Simulation summary

With r2SCAN+rVV10, we obtain for the tetragonal polymorph of ZrO2 (P42/nmc) with titanium replacing 12.5% of the host cations (epitaxial constraint: polar phase (111), biaxial strain +2%, orientation of lowest energy for this phase, 1 SQS, Zr28Ti4O64) (remark: the tetragonal cell is distorted, and is tetragonal only on average) a mean BEC of Ti of 5.28 e, a mean BEC of Zr of 5.43 e and a mean BEC of O of -2.70 e.